Crystal, Space group, Theory, Remark, Bulk modulus K [GPa]
Nb3TiP4, Pmm2, PET-OMat-S (machine-learned potential), -, 153
Nb6TaZr, Amm2, DFT (r2SCAN), -, 162
CuCrV2, P4/mmm, hybrid DFT (HSE06), -, 217
Ir2Nb3Hf3, Pmm2, hybrid DFT (HSE06), -, 195
La2Pt5Si2, P4/mmm, DFT (PBEsol), -, 143
Ba2BiAsO6, Fm-3m, DFT (PBEsol), -, 140
Zn3MnTe2Se2, Cmm2, DFT (r2SCAN), not the ground state, 32
Co3Fe2Pd2, R3m, SevenNet-0 (machine-learned potential), -, 162